Calculated properties

With LDA, we obtain for t-HfO₂ (space group P42/nmc) with 3.12% Sr on cation sites, 1.56% compensating V_O and 3.12% uncompensated V_O, each per O site (σ = 0, single SQS configuration, Hf₃₁SrO₆₁) (remark: not checked against measurements; the tetragonal cell is distorted, and is tetragonal only on average) a calculated band gap (counting any defect levels) of 0.90 eV. Calculations on Ga_Al defect near the interface between amorphous Al₂O₃ and the amorphous InGaZnO₄ beneath it (at a depth of 2.0 Å in amorphous Al₂O₃ from interface 2, 4-fold coordinated by O) with HSE06 (remark: one site in one model) yield a net spin moment (charge state 0) of 0.00 μB, a length of the Ga atom's shortest bond, to O (charge state 0) of 1.783 Å and an intrinsic atomic orbital (IAO) charge of the Ga atom (charge state 0) of 1.14 e. Calculations on intact adsorbed ZrCl4 on a-HfO₂ with F coverage of 6.7 nm⁻² (coverage 0.84 × 10¹⁴ cm⁻²) with r²SCAN on r²SCAN+rVV10 geometries (remark: one small patch, and a learned potential made the glass; the surface is metastable, as it has a lower form; a bond of the surface opens) yield a shift of the vacuum level by the adsorbate (relative to the adsorbate-free surface) of 0.37 eV. With RPBE ΔSCF on r²SCAN+rVV10 geometries, we obtain for an F atom (bonded to Hf; accepting an H bond from N; one of 4 alike) of intact adsorbed HfF4 on TiN(111), with a full layer of NH in the places of the next N (coverage 1.08 per nm²) (remark: its lab check passed, but had no case like this; an idealized termination) a core-level F 1s binding energy (from the Fermi level, calibrated to one measured line) of 683.61 eV. Calculations on a pair made of sulfur replacing oxygen and a missing gallium atom (SO–VGa) in β-Ga₂O₃ (on the 4-fold O-coordinated Ga site (mean Ga–O 1.84 Å) and the 4-fold Ga-coordinated O site (mean O–Ga 2.01 Å), magnetic moment 1 μB in the +2 charge state and 0 μB in the +1 state, metastable configuration for charges +2 and +1) with r²SCAN + one-dimensional multiphonon theory with HSE06 coupling (remark: it has rearranged away from the named sites; one charge is never the lowest (negative U); the same atoms are lower as another defect; the host also self-traps holes; the repulsion is overstated; such values missed their lab check badly, and real capture can be far faster) yield a direct multiphonon capture cross-section at 300 K (hole capture at charge +1) of 5.2e-21 cm². Calculations on the etch step *AsH2 + *AsH → *As + AsH3(g) (AsH3 forming from AsH2 and a neighbouring AsH; once the site has reacted with 3 HBr) on clean (110) facet of In₀.₅Ga₀.₅As (lateral cell size: 1.46 nm²) with r²SCAN+rVV10 (remark: the alloy is an ordered stand-in; the initial surface may have a lower form; the product's form varies between like surfaces) yield a zero-point correction to the reaction energy (to the separated products) of -0.05 eV. With a mean-field microkinetic model on optB88-vdW//rev-vdW-DF2 (worse than guessing on published processes), we obtain for thermal ALD of Ni on Ni(111) from Ni(Me-amd)2, then SiH(CH3)3 (doses: 10 Pa for 2 s then 100 Pa for 10 s, with 5 s purges, Me-amd: N,N'-dimethylacetamidinate) (remark: this model missed its lab check; the model has no sink for the precursor's carbon, so any that stays limits growth; no growth of Ni, with solid C favoured; that may be false, as this functional puts deposition too far uphill) a net Ni growth per cycle (100 °C) of 0.00 atoms/nm², a net Ni growth per cycle (200 °C) of 0.00 atoms/nm², a net Ni growth per cycle (300 °C) of 0.00 atoms/nm² and a net Ni growth per cycle (400 °C) of 0.00 atoms/nm². With rev-vdW-DF2, we obtain for the reaction cyclo[C(CHCH2)CHCHCHCH]* → cyclo[C(CCH2)CHCHCHCH]* + H* on Ru/Si-terminated CsCl-type RuSi(110) precovered with 14.4 Si per nm² (0.97 nm² cell) (remark: not checked against measurements; the surface itself rearranges; the layer rearranges into a higher form than its reference, and a lower one may exist) a reaction energy (each species adsorbed separately) of 0.35 eV. Calculations on C-doped AlP (F-43m, 6.25% of P sites substituted, 1.5×10²¹ cm⁻³) (regularly spaced neutral dopants, constrained to the pristine r2SCAN cell) with r²SCAN (remark: not checked against measurements) yield a change from spin-orbit coupling in the Fermi level's depth in the band (undoped host with as many holes in rigid bands) of 0.019 eV. With BEEF-vdW on rev-vdW-DF2 geometries, we obtain for an ordered monolayer of the alcohol C4H10O (R-OH → RO* + H*, R = butyl, H* on a surface anion) on adsorbate-free GaN(101̄0) (2.43 molecules/nm², 2 per cell) (remark: not checked against measurements) a reaction energy per molecule (from the uncoated surface and the gas, negative if favourable) of -2.40 eV. Calculations on wurtzite GaN with Zn on 25% of the cation sites and Ge on 25% of the cation sites (stress-free, one quasi-random Ga24Zn12Ge12N48 cell) with r²SCAN+rVV10 (remark: this method missed its lab check) yield an optical permittivity perpendicular to c of 5.77 and an optical permittivity along c of 5.97. With HSE06, we obtain for a pair made of gallium replacing magnesium and a missing magnesium atom (GaMg–VMg) in rock-salt MgO (charge +2, spin 3/2, about C2v symmetry, nucleus: O with 5 Mg at 2.13 to 2.23 Å, with the most spin, mean of 2 alike) a net p spin on the atom (in its PAW sphere) of 0.613 electrons.